Mg3ZnS3Se in Pm by r²SCAN => density 2.870 g/cm³, mean distance to the nearest neighbour 2.408 Å, lattice constant a 6.487 Å, lattice constant b 4.021 Å, lattice constant c 6.951 Å, β of the conventional cell 90.18 °
CdZnGeO4 in Imma, on the lattice of CdZnSiO4 by PBE+D3(BJ) (remark: doubtful) => hole mass (harmonic mean over directions) 1.530 m_e